Computed values

(010)-oriented Mn3Ru2CoAs3 surface [Amm2], slab thickness = 5.5 Å
functional: GGA-PBEsol
vacuum work function: 4.33 eV

La2TiIr3Si4 [P-4m2], point defect V_{Si}^{0} (site 3 of 3), 30-atom host supercell
functional: rev-vdW-DF2
density of states N(E) averaged over approximately EF ± 0.4 eV: 0.698 states/eV per atom

Sr2ScZrO6 [P21/c], point defect Sr_{Sc}^{0}, vs. pure elements, 40 atoms/cell
functional: PET-MAD-S 1.6 (machine-learned potential)
formation energy E_f: 5.23 eV

InGa5P2As4 [Pmm2]
functional: DD-r2SCANH
computed largest energy gap near the Fermi level: 1.508 eV
computed E_LUMO − E_HOMO: 1.508 eV

CaZnAsCl, Te substituting for Cl in a sheet, 1 in 8
functional: PET-OMat-S (machine-learned potential)
ΔE_sub: 2.82 eV

Hf2TaGe2 [P4/mbm], neutral Ge vacancy, 30-atom cell, from the pure elements
functional: GGA-PBEsol
formation energy E_f: 3.54 eV

(010)-oriented Au3GeSb surface [P-1], slab thickness = 12.4 Å
functional: GGA-PBEsol
specific surface energy: 0.46 J m⁻²

Zn4Se5O3 [P-43m]
functional: r2SCAN meta-GGA
ΔHf: 0.11 eV atom⁻¹